DFT results

DFT-r2SCAN gives orthorhombic Ag2In (space group No. 63) a real relative permittivity (n² − k²) at 633 nm of -9.5 and an imaginary permittivity ε″ at 633 nm of 16. DFT-r2SCAN predicts that monoclinic Y2Ag2Al3 (space group No. 12) has a bulk elastic modulus of 86 GPa. r2SCAN+U gives CsK2CrF6 (space group P21/c) a ΔE to next VB (same spin) of 0.00 eV and a ΔE to VB top of opposite spin of 2.23 eV. DFT-r2SCAN gives LaMg2NiAl (space group P4/mmm) an enthalpy of formation of -0.27 eV/atom. DFT-r2SCAN gives Mg3NiAu4 (space group P4/mmm) a λ at the reflectance dip of 580 nm and a minimum reflectance of the dip of 72 %. DFT-r2SCAN gives rhombohedral Mg2InVO6 (space group No. 146) a ratio of bulk modulus to shear modulus of 2.18, a longitudinal wave speed c_L of 7.16 km/s, a transverse acoustic velocity of 3.82 km/s, an average elastic wave velocity v_m of 4.26 km/s, a Debye temp. of 578 K and a theoretical minimum κ_L of 1.7 W/(m·K). DFT-r2SCAN gives Ni5In3Sn2 (space group Cmcm) a density of states at the Fermi energy of 0.40 per eV per atom. r2SCAN+rVV10 gives C21H14FIO2S (space group P-1) a closest C–H contact distance of 1.08 Å, a closest C–F contact distance of 1.35 Å, a closest C–O contact distance of 1.36 Å, a closest C–C contact distance of 1.38 Å, a closest O–S contact distance of 1.50 Å and a closest C–I contact distance of 2.10 Å. DFT-r2SCAN predicts that orthorhombic CsPbCuF6 (space group No. 74) has an energy above the ground-state hull of 51 meV per atom, a crystal binding energy relative to isolated atoms of 3.73 eV/atom, a crystal density of 5.43 g/cc and a formation energy per atom including spin-orbit coupling of -2.283 eV/atom. DFT-r2SCAN predicts that Li3CrO4Cl (space group P4/nmm) has a m_n* parallel to the (001) plane of 2.9 mₑ. DFT-r2SCAN predicts that orthorhombic Ta5W3 (space group No. 65) has a 5d orbital population per Ta atom (occupied states) of 4.0, a mean energy of the filled tantalum 5d states measured from the Fermi level of -2.02 eV, a 5d orbital population per W atom (occupied states) of 5.0 and a mean energy of the filled tungsten 5d states measured from the Fermi level of -2.02 eV. DFT-r2SCAN gives La2Ag5Al5 (space group Pmmm) an imaginary part of the dielectric constant due to interband transitions at 3 eV of 13 and an imaginary part of the dielectric constant due to interband transitions at 5 eV of 6.7. DFT-r2SCAN gives Ti2Mn2CoRhGe2 (space group P-4m2) a bandgap pressure coefficient α_P of 1.3 meV/GPa, a calculated dE_g/d ln V of -0.29 eV, a calculated logarithmic volume derivative of the minimum direct bandgap of -0.24 eV and a bulk modulus of 222 GPa. r2SCAN+rVV10 shifted to the HSE06 gap predicts that tetragonal K2GaI5 (space group No. 107) has a refractive index extrapolated to infinite wavelength of 2.02, an ε_inf of 4.09, an index of refraction n for 589 nm light of 2.23, a long-wavelength birefringence of 0.181, a birefringence at 589 nm of 0.337 and an optical absorption edge at 1 μm⁻¹ (direct transitions only) of 2.31 eV. r2SCAN+rVV10 predicts that tetragonal LaPaSe4 (space group No. 123) has a calculated smallest same-k valence-to-conduction gap with SOC of 0.20 eV. DFT-r2SCAN predicts that rhombohedral Mg3Ag4Ga (space group No. 166) has a mean Mg Bader volume of 6.1 Å3, a mean Ag Bader volume of 26.0 Å3 and a mean Ga Bader volume of 17.8 Å3.